[LDA] Mg2Au4SeS7 [P1] (remark: doubtful: it includes the strain energy of another functional's geometry): enthalpy of mixing ΔH_mix from the I41/a end members MgAu2Se4 and MgAu2S4 = 2.938 meV atom⁻¹